crystal; symmetry; case; theory; remark; work function [eV]
TiNbNi2Zn2; P-3m1; (10-10) surface, 14.7 Å film; r2SCAN+rVV10; -; 4.9
trigonal Sr2NiCu3Si2(11-20); P3m1; 8.1 Å thick; r2SCAN+rVV10; -; 3.4
LuHCl; -; V_Cl^× in a sheet, 24 atoms/cell; r²SCAN; doubtful; 3.8
ScHf5C6; -; (010) thin film, film thickness ~10 Å, {110}-oriented with respect to the parent cubic axes, Zr in place of the outermost Hf; HSE06; -; 3.5
Au3In4Sb2; Immm; (010) surface, 4.7 Å film; PBEsol; -; 4.5
cubic CoSeS(001); P213; 8.3 Å thick; PBEsol; -; 4.8
tetragonal Nb5Pd2(100); I4/mmm; 4.9 Å thick; PBEsol; -; 3.9
tetragonal Hf2MnIn(110); P4/mmm; 8.9 Å thick; v2-sregTM; -; 4.5